DFT results

crystal, symmetry, case, theory, remark, result
gas-phase fragmentation of the CuCl(PF3)⁻ anion to Cl⁻ and neutral Cu(PF3), -, -, ωB97M-V//ωB97X-D3(BJ), not checked against measurements, dissociation energy at 0 K 2.36 eV
monoclinic HfO2, P21/c, "interstitial Ta, net spin 1 μB at charge +2 and 0 μB at charge +1", DD-r2SCAN, such values missed their lab check, vertical emission energy if radiative (electron capture at charge +2) 1.13 eV; vertical photoionization energy (electron release from charge +1) 2.69 eV
clean (100)-oriented TiN surface, -, "O atom (in CH3O2S; bonded to S, and to Ti of the surface; one of 2 alike) of reacted MeSO3H (split into CH3O2S (on Ti) and OH (on Ti)), θ = 0.86 nm⁻²", r2SCAN+rVV10, other products may be lower, bond length O-S 1.53 Å; bond length O-Ti (to the surface) 2.08 Å; height above the adsorbate-free surface's top heavy atom 2.1 Å
HfZrO4, Pc, "H–vacancy complex (H_i–Vac_O), polar orthorhombic phase, Hf and Zr in alternate (001) planes, charge +1, on the O site with 2 Hf at 2.04 to 2.14 Å and 1 Zr at 2.17 Å, atom: O with 2 Hf at 2.10 to 2.31 Å and 2 Zr at 2.17 to 2.23 Å, 2.4 Å from the defect", HSE06 ΔSCF on r2SCAN geometries, such values missed their lab check; the H fills the vacancy, core-level O 1s binding-energy shift (relative to the same site in the perfect crystal) 0.29 eV; core-level O 1s binding-energy shift (relative to the mean over O's sites in the perfect crystal) 0.53 eV
near-interfacial H_i defect in an a-HfO2/a-InGaZn4O7 stack, -, "depth of 1.1 Å in amorphous HfO2 from interface 1, 1 O neighbor(s) in charge state +1, 1 Hf and 1 Zn neighbor(s) in charge state -1", HSE, one site in one model, "net spin moment (charge state +1) 0.00 μB; length of the H atom's shortest bond, to O (charge state +1) 0.993 Å; intrinsic atomic orbital (IAO) charge of the H atom (charge state +1) 0.36 e"
gaseous TaF3⁺, -, "doublet, cation of: tantalum trifluoride", ωB97X-D3(BJ), -, harmonic wavenumber (mode 1 of 6 in ascending order) 39 cm-1; harmonic wavenumber (mode 2 of 6 in ascending order) 177 cm-1; harmonic wavenumber (mode 3 of 6 in ascending order) 178 cm-1; harmonic wavenumber (mode 4 of 6 in ascending order) 784 cm-1; harmonic wavenumber (mode 5 of 6 in ascending order) 784 cm-1; harmonic wavenumber (mode 6 of 6 in ascending order) 784 cm-1
clean Cu(111) surface, -, "full inhibitor layer of trimethoxy(propyl)silane (bound by Si(nPr)(OMe)3 → SiC6H15O3* + ½ H2), 1.48 nm² surface unit cell, packing density 2.0 molecules/nm²", RPBE//r2SCAN+rVV10, r2SCAN+rVV10 missed its lab check on layers' densities and losses; the full layer is bonded otherwise than a lone molecule; the full layer is unfavourable at 200 °C and 100 Pa; this layer may not form, mean reaction energy per molecule 2.33 eV; reaction energy of putting back the most weakly held molecule 2.77 eV
aqueous-phase Si-H cleavage reaction between HCl and the Si(SiH3)3-H cluster representing silicon, -, "extra explicit H2O: 3, etchant: 1 mol/L, preassociated, pathway: direct, no adduct", DLPNO-CCSD(T)/CBS//B3LYP-D4 plus ωB97M-V/SMD solvation, this method missed its lab check, "Gibbs energy of the reactant complex relative to the separated reactants (25 °C) 31.7 kJ/mol; Gibbs energy of the transition state relative to the separated reactants (Si-Cl forms, Si-H breaks and H transfer, 25 °C) 107.1 kJ/mol; Gibbs energy of the product complex relative to the separated reactants (25 °C) -9.4 kJ/mol"
fluorine-terminated silicon (100) in the 2×1 reconstruction (one F at each end of every dimer), -, "one impact of a neutral 50 eV Ar atom, incident along the normal, on a line that passes 1.31 Å from Si 2.5 Å below the top and 0.63 Å from Si 3.9 Å below the top, slab at 0 K", r2SCAN molecular dynamics, "not checked against measurements; one trajectory, not a mean", "relaxed depth of the Ar that stays (below the host's highest atom, negative above it) 2.5 Å; distance from the Ar that stays to the nearest Si atom (after relaxing) 2.58 Å; number of the slab's bonds left broken (between the atoms that remain, after relaxing) 3; number of new bonds in the slab (between the atoms that remain, after relaxing) 2"
amorphous SiO2 with one OH group to six Si (modelled as Si36O75H6), -, "one CO2 molecule, at one cell's bottleneck, in a ring of 10 Si and 10 O atoms, centred 1.91 Å from the nearest atom of the undisturbed glass, closest contact O to H 2.18 Å", rev-vdW-DF2 on r2SCAN+rVV10 geometries, not checked against measurements; the glass is a bond-switching model, "barrier to permeation (highest point of the easiest path through the glass, relative to the free gas) 1.15 eV; barrier to diffusion (highest point of the easiest path through the glass, relative to the lowest site) 1.46 eV"
bare Ru(0001), -, "reaction C4H11OSi* + H2O → SiMe3(OMe) + OH* at a full inhibitor layer of methoxytrimethylsilane (bound by SiMe3(OMe) → SiC4H11O* + ½ H2; 2.5 per nm²), 1.57 nm² cell", optB88-vdW//r2SCAN+rVV10, r2SCAN+rVV10 missed its lab check on layers' densities and losses; includes a rearrangement of the surface; some of the layer's molecules broke further as it was packed, activation barrier (from the adsorbed state) 0.83 eV
"N–Ni pair (neutral atoms, isolated)", -, "lowest electronic state found, head-on collision, vs. center-of-mass energy", scalar-relativistic LDA, not checked against measurements, distance of closest approach (at 1000 eV) 0.3638 Å; distance of closest approach (at 3000 eV) 0.2259 Å
capture of a free electron by vapor-phase MoO(OH) with dissociation to MoO⁻ + OH, -, -, CCSD(T)//ωB97X-D3(BJ), not checked against measurements; some of this molecule's thresholds have a large triples correction; a ground state's spin is unsure, thermochemical threshold energy at 0 K 3.79 eV
YCl(H2O)7²⁺ (aq), -, "DD-8 geometry, singlet", B3LYP-D4/C-PCM with no outer waters, -, bond length from Y to Cl 2.683 Å; shortest bond length from Y to water 2.385 Å; longest bond length from Y to water 2.445 Å
"sphalerite-structure AlN:(Zn,Ta) with 8.33 at.% Zn and 4.17 at.% Ta relative to all cations", -, "fully relaxed, single Al42Zn4Ta2N48 SQS", r²SCAN, not checked against measurements, energy relative to the wurtzite phase 82.3 meV per formula unit
cyclo[CH(SiH3)CHCHCHCH] ring adsorbed on Si-terminated IrSi(011) (b < a < c setting), -, -, RPBE//rev-vdW-DF2, "the same calculation in rev-vdW-DF2 missed its lab check; some starts fell apart, so it may be short-lived", "adsorption energy (negative if bound) -0.45 eV; formation energy (against SiH4(g), CH4(g) and H2(g)) 6.23 eV"
amorphous SiO2 with 4.1 OH per nm², -, "tetrakis(dimethylamido)zirconium adsorbed on a full inhibitor layer of acetic acid (bound by AcOH + OH* → C2H3O2* + H2O; 3.4 per nm²), less one molecule per cell,, 1.45 nm² cell", rev-vdW-DF2//r2SCAN+rVV10, not checked against measurements; one patch of a glass that a learned potential made; the slab has a lower form, molecular adsorption energy (negative if bound) -0.80 eV
the gas-phase dissociative ionization e⁻ + WH2 → WH + H⁺ + 2 e⁻, -, -, ωB97M-V//ωB97X-D3(BJ), not checked against measurements, thermochemical threshold energy at 0 K 16.36 eV
Co, P63/mmc, "free-standing [0001] nanowire (d = 0.58 nm), periodic cell containing 10 atoms", GGA-PBEsol, a lower magnetic state may have been missed, largest atomic magnetic moment 1.92 μB; lowest atomic magnetic moment (negative if opposed to the largest) 1.74 μB; net sum of the atomic magnetic moments (per 10-atom cell) 18.44 μB
isolated Ru adatom on a 1T-HfS2 monolayer, -, -, rev-vdW-DF2, the same calculation in r2SCAN+rVV10 missed its lab check on barriers, hopping diffusion barrier in the easiest direction 1.354 eV
gas-phase reaction ZnCl(OEt) → ZnCl(OH) + C2H4, -, -, ωB97M(2)//PBE0-D3(BJ), not checked against measurements, reaction enthalpy at 298 K 51.6 kJ/mol
4H-SiC, -, "N in an interstitial position (N_i), 4H phase, 0 charge state, spin-1/2 state, near-Cs symmetry", PBEsol on HSE06 geometries, -, net spin on all the C atoms 0.78 electrons; net spin on all the N atoms 0.08 electrons; net spin on all the Si atoms 0.15 electrons
Mo(NH3)Br4* → Mo(NH2)Br4* + H* on the Mo/N-terminated β-Mo2N(001) surface, -, -, harmonic transition-state theory on r2SCAN+rVV10//rev-vdW-DF2, the same calculation in rev-vdW-DF2 missed its lab check on barriers; may include the slab's own magnetism, "log10 of the forward rate constant in s⁻¹ (200 °C) -0.3; log10 of the forward rate constant in s⁻¹ (300 °C) 1.8; log10 of the forward rate constant in s⁻¹ (400 °C) 3.4; log10 of the backward rate constant in s⁻¹ (300 °C, per site at unit coverages) -0.7"
clean NiAl (110) facet, -, "reaction [C6H6N]* + MoCl5 → Cl* + [C6H6N]MoCl4 at a full inhibitor layer of aniline (bound by aniline → C6H6N* + ½ H2; 4.3 per nm²), 0.92 nm² periodic slab model", optB88-vdW//r2SCAN+rVV10, not checked against measurements; other bonds change too, reaction energy (from the separated reactants to the adsorbed products) -1.49 eV; reaction energy (from the separated reactants to the separated products) -0.21 eV
(0001) surface of GaN with three quarters of the topmost gallium atoms capped by OH and the remainder by H2O, -, "etch step *Ga + *OH + HCl(g) → *Ga-Cl + H2O(g) (HCl turning OH into H2O), in-plane supercell area: 1.05 nm2", RPBE//r2SCAN+rVV10, "not checked against measurements; a better way to the gas may need less; a higher saddle may lie on the way; other bonds change too; the polar slab has an unscreened field; the saddle covers only a later part of the step; the saddle may be that of another motion; the surface is metastable, as it has a lower form", "overall barrier (largest rise from any state to a later one, desorption included) 0.40 eV"
a-In–Ga–Zn–O with cation ratio In:Ga:Zn = 3:1:2, -, "O atom (bonded to 2 In and 1 Ga; 3.36 Å from the defect) at interstitial H (charge -1; as a hydroxyl; nearest metals Ga at 2.4 Å, In at 2.6 Å, In at 2.7 Å, Zn at 3.3 Å and In at 3.6 Å)", HSE06 on r2SCAN geometries, "such values missed their lab check; a learned potential made the glass; it may ionize in a larger cell; metals trap two of the electrons, and in HSE06 such forms are almost never as stable as charge +1", quadrupole coupling C_Q of ¹⁷O -4.83 MHz
reaction Ir(acac)3* → Ir(CH3C(O)CC(CH3)O)(acac)2* + H* on Ir(111) precovered with 11.2 Al per nm², -, "1.61 nm² cell, acac: acetylacetonate", RPBE//rev-vdW-DF2, "the surface itself rearranges; the layer rearranges into a higher form than its reference, and a lower one may exist; the search may have missed a lower arrangement of the layer", "energy of the transition state relative to the gas-phase reactant 1.89 eV; energy of the transition state less that on the clean surface, both relative to the gas -0.19 eV"
amorphous Si3N4 surface with 4.3 NH2 nm⁻² and 4.3 NH nm⁻², -, "reaction RuO4 → RuO4* (in which the surface's Si-N bond parts) at a full inhibitor layer of pivalic acid (bound by tBuCOOH + NH2* → C5H9O2* + NH3; 3.4 per nm²), less one molecule per cell,, cell footprint 1.16 nm², gas pressure set to 10 Pa", transition-state theory on HSE06-D3(BJ)//r2SCAN+rVV10, "not checked against measurements; from a constrained structure, not a true saddle; its edge-sharing tetrahedra may be unusually reactive; one patch of a glass that a learned potential made; the final products' energy is unknown; the slab has a lower form; with estimated vibrations", "log10 of the net rate per site in s⁻¹, ignoring competing reactions (150 °C) -66.7; log10 of the net rate per site in s⁻¹, ignoring competing reactions (250 °C) -53.8; log10 of the net rate per site in s⁻¹, ignoring competing reactions (350 °C) -45.0"
the reaction Al(N(CH3)2)3F* → Al(N(CH3)2)3* + F* on Al/Ir-terminated IrAl(110), -, -, RPBE//rev-vdW-DF2, -, activation barrier from the adsorbed reactant 0.69 eV
"tetragonal (P42/nmc) HfO2 co-doped with La on 6.25% and Al on 6.25% of the cation sites, with compensating vacancies on 3.12% of the O sites", -, "fully relaxed, single Hf28La2Al2O62 SQS", r2SCAN+rVV10, "the tetragonal cell is distorted, and is tetragonal only on average", density 9.870 g/cm³; effective polar phonon frequency 269 cm-1
a-In–Ga–Zn–O with cation ratio In:Ga:Zn = 2:1:2, -, "In atom (neighbours O at 2.11, 2.19, 2.24, 2.26 and 2.27 Å; H at 1.86 Å; nearest metal In at 3.26 Å; 1.86 Å from the defect) at interstitial H (charge -1; as H on metal; nearest metals In at 1.9 Å, In at 2.0 Å, Zn at 3.1 Å, Zn at 3.3 Å and Zn at 3.5 Å)", r²SCAN, "such values missed their lab check, which had only other elements; a learned potential made the glass; usually not the lowest form at this charge; includes a lasting rearrangement of the glass; the sign means little, as η is near 1", quadrupole coupling C_Q of ¹¹⁵In 119 MHz; field-gradient asymmetry η 0.90
chlorine adatom on the (111) face of Al3Sc with both aluminum and scandium in the terminating layer, -, -, RPBE//rev-vdW-DF2, the same calculation in rev-vdW-DF2 missed its lab check on binding energies, harmonic free energy of adsorption at 10 Pa (200 °C) -2.55 eV; harmonic free energy of adsorption at 10 Pa (300 °C) -2.35 eV; harmonic free energy of adsorption at 10 Pa (400 °C) -2.15 eV